formula & symmetry & method & ΔH$_{mix}$ relative to TiSnS$_{2}$Se$_{2}$ (Cm) and HfSnS$_{2}$Se$_{2}$ (Cm) [meV per atom] \\
\hline
triclinic Sn$_{2}$TiHfS$_{4}$Se$_{4}$ & No. 1 & HSE06+D3(BJ) & 2.644 \\